Relaxed structures from a DFT study of ZrC (Fm-3m); in tension along [110]

They can include metastable forms, forms that only their symmetry keeps from distorting, and reference structures, such as a clean host or a free molecule. Many lattices were held, and may come from another functional.

The crystal (ZrC), relaxed in r2SCAN with its tensile strain held at 1% and its other strains free:
{"group": "Immm", "cell": {"a": 3.324, "b": 3.365, "c": 4.704}, "sites": [["C", "2c", 0, 0, 0.5], ["Zr", "2a", 0, 0, 0]]}

The crystal (ZrC), relaxed in r2SCAN with its tensile strain held at 2.5% and its other strains free:
{"group": "Immm", "cell": {"a": 3.314, "b": 3.415, "c": 4.691}, "sites": [["C", "2c", 0, 0, 0.5], ["Zr", "2a", 0, 0, 0]]}

The crystal (ZrC), relaxed in r2SCAN with its tensile strain held at 5% and its other strains free:
{"group": "Immm", "cell": {"a": 3.3, "b": 3.499, "c": 4.669}, "sites": [["C", "2c", 0, 0, 0.5], ["Zr", "2a", 0, 0, 0]]}

The crystal (ZrC), relaxed in r2SCAN with its tensile strain held at 7.5% and its other strains free:
{"group": "Immm", "cell": {"a": 3.288, "b": 3.582, "c": 4.646}, "sites": [["C", "2c", 0, 0, 0.5], ["Zr", "2a", 0, 0, 0]]}

The crystal (ZrC), relaxed in r2SCAN with its tensile strain held at 10% and its other strains free:
{"group": "Immm", "cell": {"a": 3.278, "b": 3.665, "c": 4.622}, "sites": [["C", "2c", 0, 0, 0.5], ["Zr", "2a", 0, 0, 0]]}

The crystal (ZrC), relaxed in r2SCAN with its tensile strain held at 12.5% and its other strains free:
{"group": "Immm", "cell": {"a": 3.271, "b": 3.748, "c": 4.599}, "sites": [["C", "2c", 0, 0, 0.5], ["Zr", "2a", 0, 0, 0]]}

The crystal (ZrC), relaxed in r2SCAN with its tensile strain held at 15% and its other strains free:
{"group": "Immm", "cell": {"a": 3.265, "b": 3.832, "c": 4.576}, "sites": [["C", "2c", 0, 0, 0.5], ["Zr", "2a", 0, 0, 0]]}

The crystal (ZrC), relaxed in r2SCAN with its tensile strain held at 17.5% and its other strains free:
{"group": "Immm", "cell": {"a": 3.26, "b": 3.915, "c": 4.555}, "sites": [["C", "2c", 0, 0, 0.5], ["Zr", "2a", 0, 0, 0]]}

The crystal (ZrC), relaxed in r2SCAN with its tensile strain held at 20% and its other strains free:
{"group": "Immm", "cell": {"a": 3.256, "b": 3.998, "c": 4.533}, "sites": [["C", "2c", 0, 0, 0.5], ["Zr", "2a", 0, 0, 0]]}

The crystal (ZrC), relaxed in r2SCAN with its tensile strain held at 22.5% and its other strains free:
{"group": "Immm", "cell": {"a": 3.251, "b": 4.082, "c": 4.514}, "sites": [["C", "2c", 0, 0, 0.5], ["Zr", "2a", 0, 0, 0]]}

The crystal (ZrC), relaxed in r2SCAN with its tensile strain held at 25% and its other strains free:
{"group": "Immm", "cell": {"a": 3.247, "b": 4.165, "c": 4.494}, "sites": [["C", "2c", 0, 0, 0.5], ["Zr", "2a", 0, 0, 0]]}

The crystal (ZrC), relaxed in r2SCAN with its tensile strain held at 27.5% and its other strains free:
{"group": "Immm", "cell": {"a": 3.242, "b": 4.248, "c": 4.481}, "sites": [["C", "2c", 0, 0, 0.5], ["Zr", "2a", 0, 0, 0]]}

The crystal (ZrC), relaxed in r2SCAN with its tensile strain held at 32.5% and its other strains free:
{"group": "Immm", "cell": {"a": 3.221, "b": 4.415, "c": 4.454}, "sites": [["C", "2c", 0, 0, 0.5], ["Zr", "2a", 0, 0, 0]]}

The crystal (ZrC), relaxed in r2SCAN with its tensile strain held at 35% and its other strains free:
{"group": "Immm", "cell": {"a": 3.205, "b": 4.439, "c": 4.498}, "sites": [["C", "2d", 0, 0.5, 0], ["Zr", "2a", 0, 0, 0]]}

The crystal (ZrC), relaxed in r2SCAN with its tensile strain held at 37.5% and its other strains free:
{"group": "Immm", "cell": {"a": 3.176, "b": 4.434, "c": 4.581}, "sites": [["C", "2d", 0, 0.5, 0], ["Zr", "2a", 0, 0, 0]]}

The crystal (ZrC), relaxed in r2SCAN with its tensile strain held at 30% and its other strains free:
{"group": "Immm", "cell": {"a": 3.233, "b": 4.332, "c": 4.463}, "sites": [["C", "2c", 0, 0, 0.5], ["Zr", "2a", 0, 0, 0]]}

The crystal (ZrC), relaxed in PBEsol with its tensile strain held at 1% and its other strains free:
{"group": "Immm", "cell": {"a": 3.293, "b": 3.336, "c": 4.664}, "sites": [["C", "2c", 0, 0, 0.5], ["Zr", "2a", 0, 0, 0]]}

The crystal (ZrC), relaxed in PBEsol with its tensile strain held at 2.5% and its other strains free:
{"group": "Immm", "cell": {"a": 3.281, "b": 3.385, "c": 4.653}, "sites": [["C", "2c", 0, 0, 0.5], ["Zr", "2a", 0, 0, 0]]}

The crystal (ZrC), relaxed in PBEsol with its tensile strain held at 5% and its other strains free:
{"group": "Immm", "cell": {"a": 3.262, "b": 3.468, "c": 4.634}, "sites": [["C", "2c", 0, 0, 0.5], ["Zr", "2a", 0, 0, 0]]}

The crystal (ZrC), relaxed in PBEsol with its tensile strain held at 7.5% and its other strains free:
{"group": "Immm", "cell": {"a": 3.246, "b": 3.55, "c": 4.614}, "sites": [["C", "2c", 0, 0, 0.5], ["Zr", "2a", 0, 0, 0]]}

The crystal (ZrC), relaxed in PBEsol with its tensile strain held at 10% and its other strains free:
{"group": "Immm", "cell": {"a": 3.232, "b": 3.633, "c": 4.593}, "sites": [["C", "2c", 0, 0, 0.5], ["Zr", "2a", 0, 0, 0]]}

The crystal (ZrC), relaxed in PBEsol with its tensile strain held at 12.5% and its other strains free:
{"group": "Immm", "cell": {"a": 3.22, "b": 3.716, "c": 4.573}, "sites": [["C", "2c", 0, 0, 0.5], ["Zr", "2a", 0, 0, 0]]}

The crystal (ZrC), relaxed in PBEsol with its tensile strain held at 15% and its other strains free:
{"group": "Immm", "cell": {"a": 3.208, "b": 3.798, "c": 4.553}, "sites": [["C", "2c", 0, 0, 0.5], ["Zr", "2a", 0, 0, 0]]}

The crystal (ZrC), relaxed in PBEsol with its tensile strain held at 17.5% and its other strains free:
{"group": "Immm", "cell": {"a": 3.197, "b": 3.881, "c": 4.534}, "sites": [["C", "2c", 0, 0, 0.5], ["Zr", "2a", 0, 0, 0]]}

The crystal (ZrC), relaxed in PBEsol with its tensile strain held at 20% and its other strains free:
{"group": "Immm", "cell": {"a": 3.188, "b": 3.963, "c": 4.515}, "sites": [["C", "2c", 0, 0, 0.5], ["Zr", "2a", 0, 0, 0]]}

The crystal (ZrC), relaxed in PBEsol with its tensile strain held at 22.5% and its other strains free:
{"group": "Immm", "cell": {"a": 3.178, "b": 4.046, "c": 4.498}, "sites": [["C", "2c", 0, 0, 0.5], ["Zr", "2a", 0, 0, 0]]}

The crystal (ZrC), relaxed in PBEsol with its tensile strain held at 25% and its other strains free:
{"group": "Immm", "cell": {"a": 3.167, "b": 4.128, "c": 4.481}, "sites": [["C", "2b", 0, 0.5, 0.5], ["Zr", "2d", 0, 0.5, 0]]}

The crystal (ZrC), relaxed in PBEsol with its tensile strain held at 27.5% and its other strains free:
{"group": "Immm", "cell": {"a": 3.152, "b": 4.211, "c": 4.469}, "sites": [["C", "2b", 0, 0.5, 0.5], ["Zr", "2d", 0, 0.5, 0]]}

The crystal (ZrC), relaxed in PBEsol with its tensile strain held at 32.5% and its other strains free:
{"group": "Immm", "cell": {"a": 3.105, "b": 4.376, "c": 4.447}, "sites": [["C", "2b", 0, 0.5, 0.5], ["Zr", "2d", 0, 0.5, 0]]}

The crystal (ZrC), relaxed in PBEsol with its tensile strain held at 35% and its other strains free:
{"group": "Immm", "cell": {"a": 2.972, "b": 4.459, "c": 4.477}, "sites": [["C", "2b", 0, 0.5, 0.5], ["Zr", "2d", 0, 0.5, 0]]}

The crystal (ZrC), relaxed in PBEsol with its tensile strain held at 30% and its other strains free:
{"group": "Immm", "cell": {"a": 3.128, "b": 4.294, "c": 4.457}, "sites": [["C", "2b", 0, 0.5, 0.5], ["Zr", "2d", 0, 0.5, 0]]}

The crystal (ZrC), relaxed in RPBE with its tensile strain held at 1% and its other strains free:
{"group": "Immm", "cell": {"a": 3.339, "b": 3.381, "c": 4.725}, "sites": [["C", "2c", 0, 0, 0.5], ["Zr", "2a", 0, 0, 0]]}

The crystal (ZrC), relaxed in RPBE with its tensile strain held at 2.5% and its other strains free:
{"group": "Immm", "cell": {"a": 3.329, "b": 3.431, "c": 4.712}, "sites": [["C", "2c", 0, 0, 0.5], ["Zr", "2a", 0, 0, 0]]}

The crystal (ZrC), relaxed in RPBE with its tensile strain held at 5% and its other strains free:
{"group": "Immm", "cell": {"a": 3.314, "b": 3.514, "c": 4.691}, "sites": [["C", "2c", 0, 0, 0.5], ["Zr", "2a", 0, 0, 0]]}

The crystal (ZrC), relaxed in RPBE with its tensile strain held at 7.5% and its other strains free:
{"group": "Immm", "cell": {"a": 3.301, "b": 3.598, "c": 4.668}, "sites": [["C", "2c", 0, 0, 0.5], ["Zr", "2a", 0, 0, 0]]}

The crystal (ZrC), relaxed in RPBE with its tensile strain held at 10% and its other strains free:
{"group": "Immm", "cell": {"a": 3.291, "b": 3.682, "c": 4.645}, "sites": [["C", "2c", 0, 0, 0.5], ["Zr", "2a", 0, 0, 0]]}

The crystal (ZrC), relaxed in RPBE with its tensile strain held at 12.5% and its other strains free:
{"group": "Immm", "cell": {"a": 3.283, "b": 3.765, "c": 4.622}, "sites": [["C", "2c", 0, 0, 0.5], ["Zr", "2a", 0, 0, 0]]}

The crystal (ZrC), relaxed in RPBE with its tensile strain held at 15% and its other strains free:
{"group": "Immm", "cell": {"a": 3.276, "b": 3.849, "c": 4.6}, "sites": [["C", "2c", 0, 0, 0.5], ["Zr", "2a", 0, 0, 0]]}

The crystal (ZrC), relaxed in RPBE with its tensile strain held at 17.5% and its other strains free:
{"group": "Immm", "cell": {"a": 3.27, "b": 3.933, "c": 4.579}, "sites": [["C", "2c", 0, 0, 0.5], ["Zr", "2a", 0, 0, 0]]}

The crystal (ZrC), relaxed in RPBE with its tensile strain held at 20% and its other strains free:
{"group": "Immm", "cell": {"a": 3.265, "b": 4.017, "c": 4.558}, "sites": [["C", "2c", 0, 0, 0.5], ["Zr", "2a", 0, 0, 0]]}

The crystal (ZrC), relaxed in RPBE with its tensile strain held at 22.5% and its other strains free:
{"group": "Immm", "cell": {"a": 3.26, "b": 4.1, "c": 4.54}, "sites": [["C", "2c", 0, 0, 0.5], ["Zr", "2a", 0, 0, 0]]}

The crystal (ZrC), relaxed in RPBE with its tensile strain held at 25% and its other strains free:
{"group": "Immm", "cell": {"a": 3.256, "b": 4.184, "c": 4.521}, "sites": [["C", "2c", 0, 0, 0.5], ["Zr", "2a", 0, 0, 0]]}

The crystal (ZrC), relaxed in RPBE with its tensile strain held at 27.5% and its other strains free:
{"group": "Immm", "cell": {"a": 3.249, "b": 4.268, "c": 4.507}, "sites": [["C", "2c", 0, 0, 0.5], ["Zr", "2a", 0, 0, 0]]}

The crystal (ZrC), relaxed in RPBE with its tensile strain held at 32.5% and its other strains free:
{"group": "Immm", "cell": {"a": 3.226, "b": 4.435, "c": 4.476}, "sites": [["C", "2c", 0, 0, 0.5], ["Zr", "2a", 0, 0, 0]]}

The crystal (ZrC), relaxed in RPBE with its tensile strain held at 35% and its other strains free:
{"group": "Immm", "cell": {"a": 3.204, "b": 4.472, "c": 4.519}, "sites": [["C", "2d", 0, 0.5, 0], ["Zr", "2a", 0, 0, 0]]}

The crystal (ZrC), relaxed in RPBE with its tensile strain held at 30% and its other strains free:
{"group": "Immm", "cell": {"a": 3.237, "b": 4.351, "c": 4.491}, "sites": [["C", "2c", 0, 0, 0.5], ["Zr", "2a", 0, 0, 0]]}
